{"compound": "ScSrP", "space_group": "P4/nmm", "method": "DFT (r2SCAN)", "a [Å]": 4.198, "c lattice constant [Å]": 9.725}
{"compound": "Al2GaP2Sb", "space_group": "Imm2", "system": "Sn substituting for Sb, 1 out of 5", "method": "r2SCAN+SOC", "remark": "doubtful: it includes the strain energy of another functional's geometry", "substitutional energy [eV]": 1.26}
{"compound": "Zr6PtIn", "space_group": "Pm-3", "system": "neutral In vacancy, 32-atom cell", "method": "OFR2", "average DOS within approximately ±0.4 eV of the Fermi level [states/eV per atom]": 1.123}
{"compound": "Cs4Sb2O5", "space_group": "Cm", "method": "DFT (r2SCAN)", "ΔEf [eV/atom]": -1.68}
{"compound": "ordered InP0.5As0.5(100) slab", "space_group": "Pca21", "system": "3.6 Å thick film", "method": "hybrid DFT (HSE06)", "electron affinity (EA) [eV]": 3.39}
{"compound": "AuPdCa2", "space_group": "P4/mmm", "system": "Cd substituting for Ca, 1 out of 16", "method": "optB88-vdW", "average DOS within approximately ±0.4 eV of the Fermi level [states/eV per atom]": 0.425}
{"compound": "CeRuSi3", "space_group": "I4mm", "method": "PET-OMat-S (machine-learned potential)", "ΔEf [eV/atom]": -0.71}
{"compound": "V3TiO8", "space_group": "Immm", "method": "DFT (r2SCAN)", "ΔEf [eV/atom]": -2.82}
{"compound": "CoIr2V", "space_group": "P4/mmm", "system": "Ti substituting for vanadium, 1 out of 8", "method": "r2SCAN+SOC", "average DOS within approximately ±0.4 eV of the Fermi level [states/eV per atom]": 0.609}
{"compound": "Mn2TiS6", "space_group": "P-3m1", "method": "optB88-vdW+U", "average DOS within approximately ±0.4 eV of the Fermi level [states/eV per atom]": 0.283, "spin polarisation near the Fermi level [%]": 57.08, "maximum local spin moment [μ_B]": 3.590}
{"compound": "ZrCuGa", "space_group": "Pnma", "system": "(010) surface, 6.2 Å film", "method": "DFT (LDA)", "work function [eV]": 4.62}
{"compound": "As2OS2", "space_group": "C2/m", "method": "SOGGA", "remark": "doubtful: it includes the strain energy of another functional's geometry", "ΔEf [eV/atom]": -0.44}